DFT results

Q: What does r2SCAN give for the (110) surface of TaNbRu2 in P4/mmm (4.3 Å film)?
A: The work function is 4.41 eV.

Q: What does LDA give for Fe2Cr3 in C2/m?
A: The volume per atom is 10.6 A^3/atom.

Task: estimate the PBEsol result for neutral V_Sn (site 3 of 3) in ordered Sn0.375Ge0.625 in P3m1 (32-atom simulation cell).
Answer: avg. 1NN radial relaxation around the defect (+ outward, − inward) -0.540 angstrom and largest atomic shift in the host crystal 0.558 angstrom

Q: What does PBEsol give for F_O (site 4 of 5) in In2GeSiO7 in Cm (site fraction 1/21)?
A: The length of lattice vector a is 6.574 angstrom, the cell length b is 8.914 angstrom, the unit cell dimension c is 4.860 angstrom, the mean distance between the dopant and the closest atom is 1.880 angstrom and the relative change in volume per atom is 1.826 %.

Task: estimate the PBE+D3(BJ) result for neutral V_S (site 1 of 3) in ordered WS1.5Se0.5 in Pmm2 (24-atom simulation cell).
Answer: calculated width of the largest electronic gap close to EF 0.588 eV and calculated electronic gap between occupied and empty levels 0.588 eV

Task: estimate the LDA result for Bi2Se2S in P2/m (remark: doubtful: it includes the strain energy of another functional's geometry).
Answer: mixing enthalpy with respect to R-3m Bi2S3 and R-3m Bi2Se3 13.49 meV/atom

Task: estimate the PET-OMAD-S (machine-learned potential) result for the (001) surface of WMo2Si6 in C222 (13.1 Å film).
Answer: surface energy per unit area 1.83 J m-2

Q: What does r2SCAN give for the (110) surface of LiRh2As in Fm-3m (6.2 Å film)?
A: The surface energy per unit area is 1.10 J m-2.

Q: What does PBE give for Nb3Al8 in C2/m (remark: without LO-TO splitting)?
A: The highest optical phonon frequency at Γ is 344 cm⁻¹.

Q: What does PBE give for the (110) ordered LiMg0.5Cd0.5 surface in Fm-3m (11.8 Å thin film) (remark: doubtful)?
A: The average DOS within approximately ±0.2 eV of the Fermi level is 0.442 states/eV per atom.

Q: What does PBE give for the (11-20) AlAg surface in R-3m (4.4 Å thin film)?
A: The mean nearest-neighbour distance is 2.803 angstrom, the slab thickness d between the centres of the outermost atoms is 2.996 angstrom and the shortest interatomic distance d_min is 2.796 angstrom.

Q: What does PBE0@PBE give for the (110) AlN surface in Fm-3m (5.7 Å thin film)?
A: The calculated energy band gap is 2.75 eV.
When bulk AlN (phase not stated) is measured, the band gap is 6.2 eV (extrapolated to 0 K, Varshni fit).